{"formula": "inverse trirutile Cr2WO6", "xc": "r²SCAN+U", "shear modulus G [GPa]": 115, "Young modulus [GPa]": 296}
{"formula": "Al2S3", "sg": "Pbcn", "xc": "PBEsol", "shear modulus G [GPa]": 57, "Young modulus [GPa]": 144}
{"formula": "Mo2Tc2C3", "sg": "P-6m2", "xc": "r2SCAN", "shear modulus G [GPa]": 232, "Young modulus [GPa]": 572}
{"formula": "AgAuSe", "sg": "P2_1/m", "xc": "r2SCAN", "shear modulus G [GPa]": 12, "Young modulus [GPa]": 32}
{"formula": "Hf4Zr2TlPbB10", "sg": "P3m1", "xc": "r2SCAN", "shear modulus G [GPa]": 118, "Young modulus [GPa]": 283}
{"formula": "Li2SnTeO6", "sg": "Pnn2", "xc": "r²SCAN+rVV10", "shear modulus G [GPa]": 66, "Young modulus [GPa]": 166}
{"formula": "Ti2O3F2", "sg": "Cmmm", "xc": "r2SCAN", "shear modulus G [GPa]": 70, "Young modulus [GPa]": 185}
{"formula": "Nd3Ni4As4", "sg": "Immm", "xc": "r2SCAN", "shear modulus G [GPa]": 63, "Young modulus [GPa]": 160}
{"formula": "PrO(NO3)", "sg": "P-62c", "xc": "r2SCAN", "shear modulus G [GPa]": 37, "Young modulus [GPa]": 98}
{"formula": "LaPd3Se4", "sg": "Pm-3n", "xc": "r2SCAN", "shear modulus G [GPa]": 28, "Young modulus [GPa]": 75}
{"formula": "Y3NTe3", "sg": "P21/c", "xc": "r²SCAN+rVV10", "shear modulus G [GPa]": 24, "Young modulus [GPa]": 62}
{"formula": "Cs3RbRa4Bi4Te4O24", "sg": "P-42m", "xc": "r2SCAN", "shear modulus G [GPa]": 61, "Young modulus [GPa]": 152}
{"formula": "Ca2MgPt7P3", "sg": "I-4m2", "xc": "r2SCAN", "shear modulus G [GPa]": 58, "Young modulus [GPa]": 154}
{"formula": "BaGeO3 (barium metagermanate)", "sg": "Cmcm", "xc": "r2SCAN", "shear modulus G [GPa]": 30, "Young modulus [GPa]": 78}
{"formula": "KZr3N4", "sg": "R-3m", "xc": "r2SCAN", "shear modulus G [GPa]": 97, "Young modulus [GPa]": 241}
{"formula": "W5Si3 (pentatungsten trisilicide)", "sg": "P4/nmm", "xc": "r2SCAN", "shear modulus G [GPa]": 170, "Young modulus [GPa]": 423}
{"formula": "CsMgSc23Hf6Se32S16", "sg": "P2/m", "xc": "r²SCAN+rVV10", "shear modulus G [GPa]": 16, "Young modulus [GPa]": 39}
{"formula": "Y2Mg10CuSi", "sg": "P4/nmm", "xc": "r2SCAN", "shear modulus G [GPa]": 23, "Young modulus [GPa]": 59}
{"formula": "CoPt4", "sg": "I4/mmm", "xc": "r2SCAN", "shear modulus G [GPa]": 83, "Young modulus [GPa]": 224}
{"formula": "Ce2ZnZr5N10", "sg": "Cm", "xc": "r2SCAN", "shear modulus G [GPa]": 101, "Young modulus [GPa]": 259}
{"formula": "Mg3Cr2F12", "sg": "P-42_1m", "xc": "r2SCAN", "shear modulus G [GPa]": 42, "Young modulus [GPa]": 107}
{"formula": "Sr3Cu2Mo4O16", "sg": "P-1", "xc": "r²SCAN+U", "shear modulus G [GPa]": 22, "Young modulus [GPa]": 56}
{"formula": "Be5Ge2Si3N10", "sg": "I-4", "xc": "r2SCAN", "shear modulus G [GPa]": 174, "Young modulus [GPa]": 415}
{"formula": "Zn2In2Se5", "sg": "P3m1", "xc": "r²SCAN+U+rVV10", "shear modulus G [GPa]": 19, "Young modulus [GPa]": 51}
{"formula": "Ni2SnSe2", "sg": "I4/mmm", "xc": "r²SCAN+rVV10", "shear modulus G [GPa]": 24, "Young modulus [GPa]": 63}
{"formula": "RbC9", "sg": "P6_3/mmc", "xc": "r2SCAN", "shear modulus G [GPa]": 69, "Young modulus [GPa]": 169}
{"formula": "La3CoC4", "sg": "C2/m", "xc": "r²SCAN+rVV10", "shear modulus G [GPa]": 35, "Young modulus [GPa]": 95}
{"formula": "ZrMnAl", "sg": "Cmcm", "xc": "r2SCAN", "shear modulus G [GPa]": 77, "Young modulus [GPa]": 183}
{"formula": "TaV2C2", "sg": "R-3m", "xc": "r2SCAN", "shear modulus G [GPa]": 136, "Young modulus [GPa]": 346}
{"formula": "Mg3Ni4O8", "sg": "R-3m", "xc": "r²SCAN+U", "shear modulus G [GPa]": 106, "Young modulus [GPa]": 264}
{"formula": "NiGe(OH)6", "sg": "P-1", "xc": "r²SCAN+U", "shear modulus G [GPa]": 66, "Young modulus [GPa]": 160}
{"formula": "RbY3Hf2O9", "sg": "P2_1/m", "xc": "r²SCAN+rVV10", "shear modulus G [GPa]": 71, "Young modulus [GPa]": 180}